Computed values

1. GaS2H (Pna2_1, #33): r2SCAN gallium electric field gradient (V_zz) -6.58 ×10²¹ V/m², EFG asymmetry parameter η at the Ga site 0.72, size of the Ga NMR quadrupolar coupling C_Q 27.2 MHz, highest ν_NQR(Ga) 14.7 MHz, hydrogen electric field gradient (V_zz) 1.90 ×10²¹ V/m², EFG asymmetry parameter η at the H site 0.04
2. BaCa2Mg (P4mm): r2SCAN barium electric field gradient (V_zz) -3.22 ×10²¹ V/m², EFG asymmetry parameter η at the Ba site 0.00, size of the Ba NMR quadrupolar coupling C_Q 18.4 MHz, highest ν_NQR(Ba) 9.20 MHz, magnesium electric field gradient (V_zz) -0.12 ×10²¹ V/m², EFG asymmetry parameter η at the Mg site 0.00
3. AlRh2Hf2 (Immm, #71): r2SCAN hafnium electric field gradient (V_zz) -6.67 ×10²¹ V/m², EFG asymmetry parameter η at the Hf site 0.12, size of the Hf NMR quadrupolar coupling C_Q 543 MHz, highest ν_NQR(Hf) 116 MHz, rhodium electric field gradient (V_zz) 10.9 ×10²¹ V/m², EFG asymmetry parameter η at the Rh site 0.65
4. RuY7I12 (R-3, #148): r2SCAN+rVV10 ruthenium electric field gradient (V_zz) 13.4 ×10²¹ V/m², EFG asymmetry parameter η at the Ru site 0.00, size of the Ru NMR quadrupolar coupling C_Q 149 MHz, highest ν_NQR(Ru) 44.8 MHz